Calculated properties

Crystal, Space group, Case, experiment, Theory, Remark, Enthalpy of formation [eV/atom]
ordered Mg0.5Cd0.5S0.75Se0.25, P4/mmm, -, -, DFT-PBEsol, -, -0.94
Sr3Au2Sn3Pb, Cm, -, -, DFT-PBEsol, -, -0.63
Zr3RhCu2Al3, P-62m, -, -, MACE-MPA-0 (machine-learned potential), -, -0.60
Cd3HgGe2Te8, C2, -, -, PET-MAD-S 1.6 (machine-learned potential), -, -0.29
Ti3In, Pmmn, -, -, MS-PBEl, doubtful: it includes the strain energy of another functional's geometry, -0.18
TiNi, Cmcm, -, TiNi (phase not stated): formation enthalpy -67.8 kJ/mol, optB88-vdW, doubtful: it includes the strain energy of another functional's geometry, -0.41
Ag5CuAu, P2/m, -, -, vdW-DF, doubtful: it includes the strain energy of another functional's geometry, 0.12
ordered MoS0.5SeTe0.5, Cm, "2D sheet, 1 layer", -, DFT-PBEsol, doubtful: it includes the strain energy of another functional's geometry, -0.66